Calculated properties

crystal & space group & system & theory & remark & distance from the Li atom to its nearest neighbour, Te (charge 0) [Å] & displacement of the Li atom from the lattice site (charge 0) [Å] & distance from the Li atom to its nearest neighbour, Te (charge -2) [Å] & displacement of the Li atom from the lattice site (charge -2) [Å] \\
\hline
rhombohedral Bi$_2$Te$_3$ & R-3m, #166 & Li-on-Bi substitution & HSE06 hybrid DFT & this charge state isn't settled & 2.88 & 0.48 & 2.93 & 0.05 \\